DFT results

r2SCAN meta-GGA predicts that the (001) surface of CoGa2Al6 (space group Immm) (18.7 Å film) has an electronic density of states near the Fermi level (within about 0.2 eV) of 0.333 states/eV per atom.